[r2SCAN] Ca4RhAg3 (R-3m), neutral Ca vacancy (next to 5 Ag, 6 Ca and 3 Rh), 32-atom cell, from the pure elements (remark: doubtful): formation energy = 1.40 eV
[OFR2] LaFeAl11 (P-1), neutral La interstitial, 26-atom cell, from the pure elements (remark: doubtful: it includes the strain energy of another functional's geometry): formation energy = 4.04 eV
[MACE-MPA-0 (machine-learned potential)] Ge4Si5C3 (P3m1, trigonal), neutral silicon monovacancy (V_{Si}) (site 2 of 5), 48-atom supercell, referenced to the pure elements: formation energy = 2.78 eV
[PET-OMAD-S (machine-learned potential)] Sn2Sb2Te5 (P-3m1), neutral H interstitial, 36-atom cell, from the pure elements (remark: doubtful: it includes the strain energy of another functional's geometry): formation energy = 0.76 eV
[r²SCAN+D4] In2S3 (Fddd, orthorhombic), neutral indium monovacancy (V_{In}) (site 1 of 2), supercell of 40 atoms, under sulfur-rich conditions (remark: doubtful: it includes the strain energy of another functional's geometry): formation energy = 3.62 eV
[HSE06] NbNiCuAl (F-43m, cubic), neutral niobium monovacancy (V_{Nb}), 32-atom supercell, referenced to the pure elements (remark: doubtful: it includes the strain energy of another functional's geometry): formation energy = -1.06 eV
[r²SCAN+D3(BJ)] Pt3Te8 (R-3, rhombohedral), neutral interstitial hydrogen (H_{i}), supercell of 33 atoms, under tellurium-rich conditions (remark: doubtful: it includes the strain energy of another functional's geometry): formation energy = 0.51 eV
[r2SCAN] Zr2RuPd (P4/mmm, tetragonal), neutral ruthenium monovacancy (V_{Ru}), 32-atom supercell, referenced to the pure elements: formation energy = 1.82 eV
[HSE06] W2TiMoTe8 (P1, triclinic), neutral tellurium monovacancy (V_{Te}) (site 3 of 4), 24-atom supercell, referenced to the pure elements (remark: doubtful: it includes the strain energy of another functional's geometry): formation energy = 3.34 eV
[PET-MAD-S 1.6 (machine-learned potential)] In4Ga3AlSe8 (P-42m), neutral Se vacancy (next to 1 Al and 1 Ga), 32-atom cell, from the pure elements: formation energy = 2.43 eV
[r2SCAN] Zr2TaGe2 (P4/mbm, tetragonal), neutral germanium on the zirconium site (Ge_{Zr}), 40-atom supercell, referenced to the pure elements: formation energy = 4.14 eV
[MACE-MPA-0 (machine-learned potential)] ZrNbNO3 (P2_1, monoclinic), neutral oxygen monovacancy (V_{O}) (next to 1 Nb and 2 Zr), 24-atom supercell, referenced to the pure elements: formation energy = 4.88 eV
[rVV10] RuI3 (P-31m, trigonal), neutral ruthenium monovacancy (V_{Ru}), supercell of 24 atoms, under iodine-rich conditions (remark: doubtful: the reference from which the result counts may be unsound): formation energy = -1.31 eV
[PET-OMat-S (machine-learned potential)] ordered Cd0.5Hg0.5Se0.75Te0.25 (P3m1, trigonal), neutral mercury monovacancy (V_{Hg}) (next to 4 Se), 32-atom supercell, referenced to the pure elements: formation energy = 1.79 eV
[r2SCAN] Ta5NbC6 (P-3m1, trigonal), neutral niobium monovacancy (V_{Nb}), 48-atom supercell, referenced to the pure elements: formation energy = 4.27 eV
[r2SCAN] Ba6RhSb2 (P31m, trigonal), neutral interstitial hydrogen (H_{i}), 27-atom supercell, referenced to the pure elements (remark: doubtful: it includes the strain energy of another functional's geometry): formation energy = -0.76 eV
[r²SCAN+rVV10] Sn2Ge6Se7Te (Pm), neutral Ge vacancy (site 5 of 6), 32-atom cell, from the pure elements (remark: doubtful: the cells may differ in a second way, such as a distortion that only some of them made, so their differences needn't come from the stated change): formation energy = 1.99 eV
[PBEsol] Ba2CdSb2 (Cmc2_1, orthorhombic), neutral barium monovacancy (V_{Ba}) (7-fold site), 30-atom supercell, referenced to the pure elements: formation energy = 3.95 eV
[LDA] ordered PbS0.25Se0.75 (Pmm2, orthorhombic), neutral interstitial copper (Cu_{i}), 32-atom supercell, referenced to the pure elements (remark: doubtful: it includes the strain energy of another functional's geometry): formation energy = 0.83 eV
[HSE06] CaAsN (P2_1/m, monoclinic), neutral arsenic monovacancy (V_{As}), 48-atom supercell, referenced to the pure elements: formation energy = 3.30 eV
[TPSS] Ti3Zn2N (P4_132, cubic), neutral interstitial hydrogen (H_{i}), 24-atom supercell, referenced to the pure elements (remark: doubtful: it includes the strain energy of another functional's geometry): formation energy = -0.28 eV
[LDA] SnSi6 (C2/m, monoclinic), neutral tin monovacancy (V_{Sn}), supercell of 42 atoms, under tin-rich conditions (remark: doubtful: it includes the strain energy of another functional's geometry): formation energy = 2.62 eV
[PET-OMat-S (machine-learned potential)] Cs2InCl5 (I4mm, tetragonal), neutral chlorine monovacancy (V_{Cl}) (1-fold site), 32-atom supercell, referenced to the pure elements: formation energy = 2.79 eV
[r2SCAN] SrMg2ScAu4 (R-3m, rhombohedral), neutral strontium monovacancy (V_{Sr}), 32-atom supercell, referenced to the pure elements: formation energy = 3.35 eV